DFT results

* TiCp2Cl2 adsorbed on bare Cu(111), molecularly adsorbed at 1.14 per nm²: r2SCAN+rVV10 d_min(Cl_ads-Cu_surf) 2.44 angstrom, largest change in d(Ti–Cl) from the free to the adsorbed molecule 0.215 angstrom, largest change in d(Ti–C) from the free to the adsorbed molecule -0.073 angstrom, largest Δd(C-C) on adsorption 0.016 angstrom